Calculated properties

N<sub>2</sub>_ads → 2 N_ads on Ru(0001) (NH precoverage = 9.8 nm⁻²), supercell area of 1.02 nm²
functional: r2SCAN+rVV10//rev-vdW-DF2
remark: not checked against measurements; the layer rearranges into a higher form than its reference, and a lower one may exist
reaction energy (each species adsorbed separately): 0.36 eV

pristine Mo(110), reaction SiMe2(C2H4CF3)(NMe2) → C7H15F3NSi* + H* (by C-H scission; SiMe2(C2H4CF3)(NMe2) = (dimethylamino)dimethyl(3,3,3-trifluoropropyl)silane), surface cell area 1.12 nm²
functional: optB88-vdW//r2SCAN+rVV10
remark: not checked against measurements
reaction energy (from the separated reactants to the adsorbed products): -2.01 eV